First-principles data

crystal & symmetry & theory & result \\
\hline
Ca$_3$AlGe$_2$ & Pnma & r2SCAN meta-GGA & total density of states (TDOS) at E$_F$ 0.13 per eV per atom; bare Sommerfeld coefficient 1.86 mJ/(mol K²) \\
CaHfZn & P4/nmm & r2SCAN meta-GGA & total density of states (TDOS) at E$_F$ 0.68 per eV per atom; bare Sommerfeld coefficient 4.83 mJ/(mol K²) \\
Cu2AuF8 & P-1 & r²SCAN+rVV10 & total density of states (TDOS) at E$_F$ 0.45 per eV per atom; bare Sommerfeld coefficient 11.8 mJ/(mol K²) \\
VTe2 & P63/mmc & r²SCAN+rVV10 & total density of states (TDOS) at E$_F$ 0.42 per eV per atom; bare Sommerfeld coefficient 2.97 mJ/(mol K²) \\
Ba$_6$RhN & C2/m & r²SCAN+rVV10 & total density of states (TDOS) at E$_F$ 0.54 per eV per atom; bare Sommerfeld coefficient 10.24 mJ/(mol K²) \\
EuGa$_2$Al$_2$ & I4/mmm & DFT (PBEsol) & N(E$_F$) for majority spin 0.20 per eV per atom; e–ph coupling parameter λ$_{maj}$ of majority-spin electrons 0.18; spin-resolved λ$_{tr}$ for the majority channel 0.19 \\
Ba2O & P4/nmm & r²SCAN+rVV10 & total density of states (TDOS) at E$_F$ 0.25 per eV per atom; bare Sommerfeld coefficient 1.74 mJ/(mol K²) \\
Sr8CuIn2 & C2/m & r2SCAN meta-GGA & total density of states (TDOS) at E$_F$ 0.57 per eV per atom; bare Sommerfeld coefficient 14.7 mJ/(mol K²) \\
FrUS2 & P63/mmc & r²SCAN+rVV10 & total density of states (TDOS) at E$_F$ 0.18 per eV per atom; bare Sommerfeld coefficient 1.68 mJ/(mol K²); ρ$_{calc}$ 7.09 g/cm^3 \\
SrRh$_2$O$_4$ & I4$_1$ & r2SCAN meta-GGA & total density of states (TDOS) at E$_F$ 0.32 per eV per atom; bare Sommerfeld coefficient 5.32 mJ/(mol K²) \\
Sc$_3$RhN & Cmcm & r2SCAN meta-GGA & total density of states (TDOS) at E$_F$ 0.40 per eV per atom; bare Sommerfeld coefficient 4.75 mJ/(mol K²) \\
Ba$_4$PN & P2/m & r²SCAN+rVV10 & total density of states (TDOS) at E$_F$ 0.06 per eV per atom; bare Sommerfeld coefficient 0.90 mJ/(mol K²) \\